First-principles data

PET-OMat-S (machine-learned potential) predicts that VCrSnC (P-3m1) has an arithmetic mean of the Voigt and Reuss shear moduli of 62.68 GPa, a Young's modulus (Voigt–Reuss–Hill average) of 160.6 GPa, a C11 of 209.7 GPa, a C12 of 76.50 GPa, a C13 of 83.41 GPa and a C33 of 195.9 GPa.